Computed values

[r2SCAN meta-GGA] LaPt2Ga2 (I4/mmm): unscreened Drude plasma frequency ħω_p = 5.67 eV, lowest of the three principal unscreened plasma energies = 3.81 eV, lowest plasmon energy = 13.42 eV, −ε′/ε″ (633 nm) = 0.46, fraction of incident sunlight absorbed by an opaque specimen = 36 %, daylight transmittance of a 10 nm film = 39 %
[r2SCAN meta-GGA] YZr2Pd9 (P4/mmm): unscreened Drude plasma frequency ħω_p = 3.53 eV, lowest of the three principal unscreened plasma energies = 3.36 eV, lowest plasmon energy = 0.68 eV, width of the transparent window on the high-energy side of the plasmon = 0.04 eV, fraction of incident sunlight absorbed by an opaque specimen = 46 %, daylight transmittance of a 10 nm film = 8 %
[r2SCAN meta-GGA] V5B2P (I4/mcm): unscreened Drude plasma frequency ħω_p = 2.86 eV, lowest of the three principal unscreened plasma energies = 2.78 eV, lowest plasmon energy = 22.59 eV, fraction of incident sunlight absorbed by an opaque specimen = 42 %, daylight transmittance of a 10 nm film = 20 %, width of the hyperbolic frequency range = 0.00 eV
[r2SCAN meta-GGA] YPdPt4 (P-6m2): unscreened Drude plasma frequency ħω_p = 5.02 eV, lowest of the three principal unscreened plasma energies = 4.52 eV, −ε′/ε″ (633 nm) = 0.42, fraction of incident sunlight absorbed by an opaque specimen = 33 %, daylight transmittance of a 10 nm film = 21 %, width of the hyperbolic frequency range = 0.00 eV
[r2SCAN meta-GGA] Au5In2 (C2/m): unscreened Drude plasma frequency ħω_p = 6.73 eV, lowest of the three principal unscreened plasma energies = 5.98 eV, −ε′/ε″ (633 nm) = 1.2, fraction of incident sunlight absorbed by an opaque specimen = 22 %, daylight transmittance of a 10 nm film = 23 %, width of the hyperbolic frequency range = 0.00 eV
[r2SCAN meta-GGA] MgIr5Zn6 (Immm): unscreened Drude plasma frequency ħω_p = 4.69 eV, lowest of the three principal unscreened plasma energies = 4.22 eV, lowest plasmon energy = 19.45 eV, −ε′/ε″ (633 nm) = 0.21, fraction of incident sunlight absorbed by an opaque specimen = 39 %, daylight transmittance of a 10 nm film = 24 %
[r2SCAN meta-GGA] Nb2CP MAX phase: unscreened Drude plasma frequency ħω_p = 5.13 eV, lowest of the three principal unscreened plasma energies = 4.99 eV, lowest plasmon energy = 22.07 eV, −ε′/ε″ (633 nm) = 0.00, fraction of incident sunlight absorbed by an opaque specimen = 42 %, daylight transmittance of a 10 nm film = 25 %
[r2SCAN+rVV10] La4Zn3Sb8 (I-42m): unscreened Drude plasma frequency ħω_p = 4.24 eV, lowest of the three principal unscreened plasma energies = 1.46 eV, lowest plasmon energy = 14.11 eV, fraction of incident sunlight absorbed by an opaque specimen = 51 %, daylight transmittance of a 10 nm film = 26 %, width of the hyperbolic frequency range = 0.42 eV
[r2SCAN meta-GGA] ZrNbMo14 (Cmmm): unscreened Drude plasma frequency ħω_p = 7.16 eV, lowest of the three principal unscreened plasma energies = 6.71 eV, lowest plasmon energy = 11.12 eV, −ε′/ε″ (633 nm) = 0.06, fraction of incident sunlight absorbed by an opaque specimen = 33 %, daylight transmittance of a 10 nm film = 14 %
[r2SCAN meta-GGA] LaRu2Sb2 (P4/nmm): unscreened Drude plasma frequency ħω_p = 3.54 eV, lowest of the three principal unscreened plasma energies = 1.80 eV, lowest plasmon energy = 15.96 eV, −ε′/ε″ (633 nm) = 0.07, fraction of incident sunlight absorbed by an opaque specimen = 48 %, daylight transmittance of a 10 nm film = 32 %
[r2SCAN meta-GGA] CaCoGa2 (R-3m): unscreened Drude plasma frequency ħω_p = 3.58 eV, lowest plasmon energy = 13.32 eV, −ε′/ε″ (633 nm) = 0.77, fraction of incident sunlight absorbed by an opaque specimen = 40 %, daylight transmittance of a 10 nm film = 42 %, average interband contribution to Im(ε) in the 800–2500 nm range = 40
[r2SCAN meta-GGA] TaV2 Laves phase (Fd-3m): unscreened Drude plasma frequency ħω_p = 3.32 eV, lowest plasmon energy = 21.02 eV, fraction of incident sunlight absorbed by an opaque specimen = 38 %, daylight transmittance of a 10 nm film = 10 %, average interband contribution to Im(ε) in the 800–2500 nm range = 38
[r2SCAN meta-GGA] SrMgAl (C2/m): unscreened Drude plasma frequency ħω_p = 3.41 eV, lowest of the three principal unscreened plasma energies = 2.50 eV, lowest plasmon energy = 10.52 eV, −ε′/ε″ (633 nm) = 0.41, fraction of incident sunlight absorbed by an opaque specimen = 39 %, daylight transmittance of a 10 nm film = 27 %
[r2SCAN meta-GGA] Ba2Au6InGa (C2/m): unscreened Drude plasma frequency ħω_p = 3.43 eV, lowest of the three principal unscreened plasma energies = 2.82 eV, −ε′/ε″ (633 nm) = 0.51, fraction of incident sunlight absorbed by an opaque specimen = 36 %, daylight transmittance of a 10 nm film = 32 %, width of the hyperbolic frequency range = 0.00 eV
[r2SCAN meta-GGA] Mo2FeGaN (P4/mmm): unscreened Drude plasma frequency ħω_p = 4.56 eV, lowest of the three principal unscreened plasma energies = 3.26 eV, lowest plasmon energy = 14.68 eV, fraction of incident sunlight absorbed by an opaque specimen = 40 %, daylight transmittance of a 10 nm film = 17 %, width of the hyperbolic frequency range = 0.00 eV
[r2SCAN meta-GGA] V3Ru (Immm): unscreened Drude plasma frequency ħω_p = 5.63 eV, lowest of the three principal unscreened plasma energies = 5.33 eV, lowest plasmon energy = 10.54 eV, fraction of incident sunlight absorbed by an opaque specimen = 36 %, daylight transmittance of a 10 nm film = 13 %, width of the hyperbolic frequency range = 0.00 eV
[r2SCAN meta-GGA] La3Au4Ge4 (C2/m): unscreened Drude plasma frequency ħω_p = 2.91 eV, lowest of the three principal unscreened plasma energies = 2.10 eV, lowest plasmon energy = 12.89 eV, fraction of incident sunlight absorbed by an opaque specimen = 49 %, daylight transmittance of a 10 nm film = 28 %, width of the hyperbolic frequency range = 0.00 eV
[r2SCAN meta-GGA] Hf3Pt12Al (P4/mmm): unscreened Drude plasma frequency ħω_p = 2.68 eV, lowest of the three principal unscreened plasma energies = 2.47 eV, fraction of incident sunlight absorbed by an opaque specimen = 45 %, daylight transmittance of a 10 nm film = 13 %, width of the hyperbolic frequency range = 0.00 eV, average interband contribution to Im(ε) in the 800–2500 nm range = 19
[r2SCAN meta-GGA] Cu3Au4Al (I4/mmm): unscreened Drude plasma frequency ħω_p = 8.39 eV, lowest of the three principal unscreened plasma energies = 8.34 eV, −ε′/ε″ (633 nm) = 3.1, fraction of incident sunlight absorbed by an opaque specimen = 20 %, daylight transmittance of a 10 nm film = 51 %, width of the hyperbolic frequency range = 0.00 eV
[r2SCAN meta-GGA] SrIr2Ga2 (P4/nmm): unscreened Drude plasma frequency ħω_p = 3.78 eV, lowest of the three principal unscreened plasma energies = 2.43 eV, lowest plasmon energy = 13.40 eV, −ε′/ε″ (633 nm) = 0.09, fraction of incident sunlight absorbed by an opaque specimen = 41 %, daylight transmittance of a 10 nm film = 21 %
[r2SCAN meta-GGA] NbZn (P4/mmm): unscreened Drude plasma frequency ħω_p = 5.82 eV, lowest of the three principal unscreened plasma energies = 3.53 eV, lowest plasmon energy = 5.44 eV, fraction of incident sunlight absorbed by an opaque specimen = 41 %, daylight transmittance of a 10 nm film = 22 %, width of the hyperbolic frequency range = 0.00 eV
[r2SCAN meta-GGA] Ba2Ir2Si2B (C2/m): unscreened Drude plasma frequency ħω_p = 3.19 eV, lowest of the three principal unscreened plasma energies = 1.90 eV, lowest plasmon energy = 12.28 eV, fraction of incident sunlight absorbed by an opaque specimen = 58 %, daylight transmittance of a 10 nm film = 40 %, width of the hyperbolic frequency range = 0.15 eV
[r2SCAN meta-GGA] Y2Ni2Ag (P4/mbm): unscreened Drude plasma frequency ħω_p = 3.61 eV, lowest of the three principal unscreened plasma energies = 3.50 eV, lowest plasmon energy = 12.31 eV, −ε′/ε″ (633 nm) = 0.28, fraction of incident sunlight absorbed by an opaque specimen = 37 %, daylight transmittance of a 10 nm film = 26 %
[r2SCAN+rVV10] GeNbS3 (Pnma): unscreened Drude plasma frequency ħω_p = 2.00 eV, lowest of the three principal unscreened plasma energies = 0.66 eV, lowest plasmon energy = 1.75 eV, width of the transparent window on the high-energy side of the plasmon = 0.00 eV, fraction of incident sunlight absorbed by an opaque specimen = 65 %, daylight transmittance of a 10 nm film = 53 %
[r2SCAN meta-GGA] HfNi9Ge2 (P4/mmm): unscreened Drude plasma frequency ħω_p = 2.13 eV, lowest of the three principal unscreened plasma energies = 2.06 eV, lowest plasmon energy = 17.81 eV, −ε′/ε″ (633 nm) = 0.42, fraction of incident sunlight absorbed by an opaque specimen = 38 %, daylight transmittance of a 10 nm film = 21 %
[r2SCAN meta-GGA] ordered Cu2Sn0.5Ge0.5 (Cmcm): unscreened Drude plasma frequency ħω_p = 6.61 eV, lowest of the three principal unscreened plasma energies = 5.54 eV, lowest plasmon energy = 15.70 eV, −ε′/ε″ (633 nm) = 1.1, fraction of incident sunlight absorbed by an opaque specimen = 25 %, daylight transmittance of a 10 nm film = 26 %
[r2SCAN meta-GGA] Ba3In9Sn2 (Immm): unscreened Drude plasma frequency ħω_p = 3.62 eV, lowest of the three principal unscreened plasma energies = 3.45 eV, lowest plasmon energy = 10.75 eV, −ε′/ε″ (633 nm) = 0.29, fraction of incident sunlight absorbed by an opaque specimen = 33 %, daylight transmittance of a 10 nm film = 20 %
[r2SCAN meta-GGA] WNi3Pd2 (Cmmm): unscreened Drude plasma frequency ħω_p = 3.13 eV, lowest of the three principal unscreened plasma energies = 2.82 eV, −ε′/ε″ (633 nm) = 0.03, fraction of incident sunlight absorbed by an opaque specimen = 33 %, daylight transmittance of a 10 nm film = 10 %, width of the hyperbolic frequency range = 0.00 eV
[r2SCAN meta-GGA] ZrIr5P (P4/mmm): unscreened Drude plasma frequency ħω_p = 5.02 eV, lowest of the three principal unscreened plasma energies = 4.74 eV, fraction of incident sunlight absorbed by an opaque specimen = 42 %, daylight transmittance of a 10 nm film = 25 %, width of the hyperbolic frequency range = 0.00 eV, average interband contribution to Im(ε) in the 800–2500 nm range = 41
[r2SCAN meta-GGA] Sr2Pt3ZnSi4 (P-4m2): unscreened Drude plasma frequency ħω_p = 5.01 eV, lowest of the three principal unscreened plasma energies = 3.63 eV, lowest plasmon energy = 15.84 eV, −ε′/ε″ (633 nm) = 0.63, fraction of incident sunlight absorbed by an opaque specimen = 38 %, daylight transmittance of a 10 nm film = 38 %
[r2SCAN meta-GGA] BaSr2Ga2Al3 (P63/mmc): unscreened Drude plasma frequency ħω_p = 2.73 eV, lowest of the three principal unscreened plasma energies = 2.11 eV, lowest plasmon energy = 11.19 eV, fraction of incident sunlight absorbed by an opaque specimen = 45 %, daylight transmittance of a 10 nm film = 23 %, width of the hyperbolic frequency range = 0.00 eV
[r2SCAN meta-GGA] ErNb6Sn5 (R-3m): unscreened Drude plasma frequency ħω_p = 1.90 eV, lowest of the three principal unscreened plasma energies = 0.99 eV, lowest plasmon energy = 17.34 eV, fraction of incident sunlight absorbed by an opaque specimen = 45 %, daylight transmittance of a 10 nm film = 24 %, width of the hyperbolic frequency range = 0.00 eV